First-principles data

[r2SCAN ΔSCF on r2SCAN+rVV10 geometries] clean Ge(100)-p(2×2) with buckled dimers, surface Ge atom (bonded to 3 Ge, and to C of the adsorbate; 0.4 Å below the adsorbate-free surface's top heavy atom) beside reacted GaMe3 (split into C2H6Ga (on Ge) and CH3 (on Ge)), adsorbed at an areal density of 0.78/nm² (remark: its lab check passed, but had no case like this; a 3p hole stands in for the 3d one; other products may be lower): Ge 3d5/2 binding energy (referenced to the vacuum level of the adsorbate-free surface, calibrated to one measured line) = 33.76 eV, Ge 3d5/2 CLS relative to the substrate component = -0.04 eV, ΔBE_initial(Ge 3d5/2) vs. substrate peak = -0.19 eV, final-state component of the Ge 3d5/2 CLS (referenced to the substrate line) = 0.15 eV